## alpha-quartz SiO2 (space group P3221), interstitial Cu, charge +2, spin 1/2, about C1 symmetry, nucleus: Cu with 4 O at 1.89 to 2.26 Å, part of the defect and with the most spin
HSE06 results
remark: transition-metal guests' couplings missed their lab check; the orbital term is left out, and may be large
b(⁶³Cu) in A∥ = a + 2b: 295 MHz